Simulation summary

hexagonal AlN (10-10) deposited on cubic TiC (100) was studied in r2SCAN+rVV10 (remark: this method missed its lab check), where its static permittivity of the film's bulk crystal along the normal equals 7.74 and its electronic permittivity of the film's bulk crystal along the normal equals 4.19.
P-1 HfZrO4(101) on P4/mmm TiAl(001), which rearranged was studied in r2SCAN+rVV10 (remark: this method missed its lab check), where its static permittivity of the film's bulk crystal along the normal equals 17.3 and its electronic permittivity of the film's bulk crystal along the normal equals 4.57.
cubic C (111) deposited on fluorite-type NiSi₂ (111) was studied in r2SCAN+rVV10 (remark: this method missed its lab check), where its static permittivity of the film's bulk crystal along the normal equals 5.79 and its electronic permittivity of the film's bulk crystal along the normal equals 5.79.
rhombohedral AlF₃ (10-14) deposited on cubic FeCo (110) was studied in r2SCAN+rVV10 (remark: this method missed its lab check), where its static permittivity of the film's bulk crystal along the normal equals 4.94 and its electronic permittivity of the film's bulk crystal along the normal equals 1.98.
F-43m BN(110) on Im-3m W(110) was studied in r2SCAN+rVV10 (remark: this method missed its lab check), where its static permittivity of the film's bulk crystal along the normal equals 6.94 and its electronic permittivity of the film's bulk crystal along the normal equals 4.47.
Within r2SCAN+rVV10, tetragonal LaOBr (001) deposited on fluorite-type NiSi₂ (110) (remark: this method missed its lab check) is found to have a static permittivity of the film's bulk crystal along the normal of 11.1 and an electronic permittivity of the film's bulk crystal along the normal of 4.27.
Within r2SCAN+rVV10, rhombohedral Al₂O₃ (0001) deposited on cubic Fe (111) (remark: this method missed its lab check) is found to have a static permittivity of the film's bulk crystal along the normal of 11.2 and an electronic permittivity of the film's bulk crystal along the normal of 3.08.
Within r2SCAN+rVV10, cubic ZrO₂ (111) deposited on MoS₂ monolayer (remark: this method missed its lab check) is found to have a static permittivity of the film's bulk crystal along the normal of 37.8 and an electronic permittivity of the film's bulk crystal along the normal of 5.33.
R-3c Al2O3(01-12) on Fm-3m TaN(100) was studied in r2SCAN+rVV10 (remark: this method missed its lab check), where its static permittivity of the film's bulk crystal along the normal equals 9.78 and its electronic permittivity of the film's bulk crystal along the normal equals 3.11.
Within r2SCAN+rVV10, R-3c AlF3(10-14) on Fm-3m Ir(110) (remark: this method missed its lab check) is found to have a static permittivity of the film's bulk crystal along the normal of 4.94 and an electronic permittivity of the film's bulk crystal along the normal of 1.98.
Within r2SCAN+rVV10, P42/nmc ZrO2(101) on Fm-3m Rh(111) (remark: this method missed its lab check) is found to have a static permittivity of the film's bulk crystal along the normal of 49.9 and an electronic permittivity of the film's bulk crystal along the normal of 5.11.
Within r2SCAN+rVV10, tetragonal LaOF (001) deposited on hexagonal Ru (10-10) (remark: this method missed its lab check) is found to have a static permittivity of the film's bulk crystal along the normal of 10.7 and an electronic permittivity of the film's bulk crystal along the normal of 3.15.
rhombohedral YOF (0001) deposited on tetragonal TiAl (001) was studied in r2SCAN+rVV10 (remark: this method missed its lab check), where its static permittivity of the film's bulk crystal along the normal equals 11.3 and its electronic permittivity of the film's bulk crystal along the normal equals 3.11.
Pmc21 AlGaN2(100) on P42/mnm MoO2(101) was studied in r2SCAN+rVV10 (remark: this method missed its lab check), where its static permittivity of the film's bulk crystal along the normal equals 8.63 and its electronic permittivity of the film's bulk crystal along the normal equals 4.74.
cubic ZrO₂ (111) (distorted by relaxation) deposited on fcc Pd (111) was studied in r2SCAN+rVV10 (remark: this method missed its lab check), where its static permittivity of the film's bulk crystal along the normal equals 37.8 and its electronic permittivity of the film's bulk crystal along the normal equals 5.33.
hexagonal BN (0001) deposited on fcc Ni (111) was studied in r2SCAN+rVV10 (remark: this method missed its lab check), where its static permittivity of the film's bulk crystal along the normal equals 3.34 and its electronic permittivity of the film's bulk crystal along the normal equals 2.77.